Computed values

## reaction intermediate of IrCl₃ + SiH₂Cl₂ → Ir(SiH₂Cl)Cl₄ (oxidative addition, gas phase), triplet, with both the old and the new bonds, off the path
PBE0-D3(BJ)//ωB97X-D3(BJ) results
remark: not checked against measurements; strong spin-orbit coupling is left out
enthalpy at 298 K relative to the separated reactants: -47.6 kJ/mol

## reactant complex of the gas-phase abstraction Ru(Me-amd)2(CO)2 + OH → Ru(CH3NC(CH2)NCH3)(Me-amd)(CO)2 + H2O, doublet; Me-amd: N,N'-dimethylacetamidinate
PW6B95-D3(BJ)//ωB97X-D3(BJ) results
remark: not checked against measurements
enthalpy at 298 K relative to the separated reactants: -38.5 kJ/mol

## product complex of the gas-phase oxygen transfer Ir(CH2CHCH2)(CO)2 + N2O → IrO(CH2CHCH2)(CO)2 + N2, S = 0
r2SCAN-D4//ωB97X-D3(BJ) results
remark: not checked against measurements; spin-contaminated
enthalpy at 298 K relative to the separated reactants: 83.4 kJ/mol